Calculated properties

Within PBEsol, LiRhIn2 (space group Fm-3m) is found to have an electron-phonon-coupling-weighted log-average phonon energy of 11.7 meV, a λ⟨ω²⟩ of 93 meV² and a thermodynamic critical field H_c at 0 K of 0 mT.
Within r2SCAN, hexagonal Mg3AgAl3Si2 (space group #189) is found to have an enthalpy of formation of -0.10 eV atom⁻¹.